Simulation summary

DFT (r2SCAN) predicts that Mg replacing Ga near the interface of an amorphous Al2O3 layer on amorphous InGa3Zn2O8 (d = 0.3 Å from interface 1 into a-InGa3Zn2O8, local coordination 4 × O) (remark: one site in one model; shallow levels aren't counted) has an energetically favored charge state with the Fermi level at the top of the valence band of amorphous InGa3Zn2O8 of 0.00 e and an equilibrium charge state at EF = EC in a-InGa3Zn2O8 of -1 e. hybrid DFT (HSE06) gives N on O's site near the interface of amorphous HfO2 on amorphous InGa3Zn2O8 (1.1 Å into the amorphous HfO2 from interface 1, at a site bonded to 3 Hf) (remark: one site in one model; shallow levels aren't counted; includes a wider rearrangement of the stack; a more oxidized form may be more stable) an energetically favored charge state with the Fermi level at the top of the valence band of amorphous InGa3Zn2O8 of 5 e and an equilibrium charge state at EF = EC in a-InGa3Zn2O8 of -1 e.